Simulation summary

- clean monoclinic HfO2(001) slab, O atom (bonded to C; 3.7 Å above the adsorbate-free surface's top heavy atom) of intact adsorbed Mo(CO)6, coverage 0.95 per nm²: r²SCAN ΔSCF on r²SCAN+rVV10 geometries (remark: its lab check passed, but had no case like this; the surface is metastable, as it has a lower form; a bond of the surface opens) O 1s BE (vs. E_vac of the adsorbate-free surface, one-point calibration to experiment) 538.90 eV, O 1s CLS relative to the substrate component 2.85 eV, initial-state contribution to the substrate-referenced oxygen 1s binding-energy shift 2.09 eV, O 1s XPS shift due to final-state effects, measured from the substrate's own peak 0.76 eV
- silanol-terminated SiO2 (α-cristobalite, (101) face) with 4.9 single ≡Si–OH sites per nm², surface O atom (bonded to H and Si, and to Zr of the adsorbate; level with the adsorbate-free surface's top heavy atom) beside the adsorbed product of the step O-Zr(NEtMe)3* + NH3 → O-Zr(NH2)(NEtMe)2* + HNEtMe (earlier: Zr(NEtMe)4 binds at O-H and loses NEtMe as HNEtMe), coverage 0.61 per nm²: r²SCAN ΔSCF on r²SCAN+rVV10 geometries (remark: its lab check passed, but had no case like this; the product may have lower forms) O 1s BE (vs. E_vac of the adsorbate-free surface, one-point calibration to experiment) 538.97 eV, O 1s CLS relative to the substrate component 1.00 eV, initial-state contribution to the substrate-referenced oxygen 1s binding-energy shift 0.83 eV, O 1s XPS shift due to final-state effects, measured from the substrate's own peak 0.17 eV